{"compound": "W", "space_group": "Pm-3n, no. 223", "system": "H interstitial migration, H in 3-fold W coordination at the rate-determining saddle point for three-dimensional diffusion", "method": "DFT-r2SCAN", "shortest H-W distance [Å]": 1.77, "distance of H from the nearest ideal W site [Å]": 1.68, "length of H's hop [Å]": 1.20}
{"compound": "W2C", "space_group": "P-31m", "system": "H trapped at a vacancy of W, H next to 3 W and 1 C", "method": "DFT-r2SCAN", "shortest H-W distance [Å]": 1.79, "shortest H-C distance [Å]": 2.18, "distance of H from the nearest ideal W site (a vacated one) [Å]": 1.49}